First-principles data

When a C atom (in C6H10; bonded to 2 H and 2 C; one of 2 alike) of reacted 3-hexyne (inserted into a surface Si-O bond) on amorphous SiO$_2$ after drying, with 1.4 free OH/nm² and exposed, strained Si centers (at a coverage of 0.69/nm²) is calculated with r²SCAN on r²SCAN+rVV10 geometries (remark: one small patch, and a learned potential made the glass; the surface is metastable, as it has a lower form; other products may be lower), the Bader atomic charge q(C) in the electronic ground state is 0.05 e, the Bader charge of C with the core hole (hole charge included) is -1.12 e, the number of electrons gained by the adsorbate on core-hole formation from Bader analysis, which overestimates the charge transfer is 0.19 and the initial-state C 1s CLS range over like atoms (max − min) is 0.11 eV.